First-principles data

Calculations on the Rb5CuSb2(10-11) surface [R-3m, #166] with r2SCAN+rVV10 yield a depth of the valence band maximum below the vacuum level in semilocal DFT of 1.85 eV and a semilocal EA of 0.69 eV.
Calculations on ordered Ba0.5Ca0.5O [Pnma, #62] with r2SCAN0 yield a calculated minimum direct band gap of 5.27 eV, a density of 4.99 g/cm^3 and an E_hull (compound itself excluded from the hull) of 65 meV/atom.
Calculations on MgB2C2 [Pbcn, #60] with r2SCAN yield a heat of formation of -0.21 eV/atom.
With r2SCAN+rVV10, we obtain for Ba2AgP [Fm-3m, #225] a density of 5.64 g/cm^3, an E_hull (compound itself excluded from the hull) of 97 meV/atom and an E_coh of 3.58 eV/atom.
With r2SCAN, we obtain for Cu15TaNb4S20 [P-42m] a calculated VBM–CBM gap of 1.85 eV.
Calculations on RbKVSeO5F [P21/c, #14] with derived from HSE06, and from the study of self-trapping (r2SCAN, with the carrier's self-interaction removed), with any spin-orbit correction yield a calculated energy gap, corrected for any spin-orbit coupling, minus the depth of the self-trapped hole (STH) state measured from the VBM of 2.23 eV.
Calculations on TiVCN [P4/nmm, #129] with r2SCAN yield a V/N of 9.3 Å³/atom.
With r2SCAN, we obtain for the Sr3La5Mn4Ta4O24(111) surface [P1, #1] a γ_surf of 0.90 J/m².
Calculations on ordered Sn0.0625Si0.9375 [F-43m, #216] with r2SCAN yield a magnetization M of 0.00 Bohr magnetons per atom.
Calculations on NiIn8Se6 [Pnnm] with r2SCAN+rVV10 yield a B0 of 35 GPa.
Calculations on KAlTe2 [I4/mcm, #140] with r2SCAN yield a magnetization M of 0.00 Bohr magnetons per atom.
With r2SCAN+rVV10, we obtain for Ba2P [R-3m, #166] (remark: the magnetic order is undecided) a maximum local magnetic moment of 0.05 Bohr magnetons, a saturation magnetization of 0.07 T and a modulus of the electron spin polarization P(EF) of 34 %.
Calculations on the (001) surface of TaIr2 [Pnma] with r2SCAN yield a work function φ of 4.04 eV.
With r2SCAN+rVV10, we obtain for CsRb2VSe3S [Pnma, #62] a heat of formation of -1.33 eV/atom.
With HSE06, we obtain for Cs2K4SeS2 [P-3m1] a heat of formation of -1.14 eV/atom.
Calculations on Li28Zr17N32 [Cm, #8] with r2SCAN yield a B0 of 142 GPa.
With r2SCAN, we obtain for K3Bi7O9Se3 [P63, #173] a heat of formation of -1.21 eV/atom.
Calculations on Cu31O16 [R-3m, #166] with r2SCAN yield a heat of formation of -0.48 eV/atom.
With r2SCAN, we obtain for Mo6Ni3GaN2 [C2, #5] a B0 of 279 GPa.
With r2SCAN, we obtain for Ta19Nb4Pb2 [P4/mmm, #123] a magnetization M of 0.00 Bohr magnetons per atom.
Calculations on MgMnO3 ilmenite with HSE06 yield a magnetization M of 0.00 Bohr magnetons per atom.
Calculations on the Y2ReIr3(20-25) surface [R-3m, #166] with r2SCAN yield a γ_surf of 2.16 J/m².
Calculations on Ta4Se2S5 [R3] with r2SCAN+rVV10 yield a heat of formation of -1.18 eV/atom.
With PBE0, we obtain for Na2Ca11Mg21Pt2O36 [Cm, #8] a heat of formation of -2.58 eV/atom.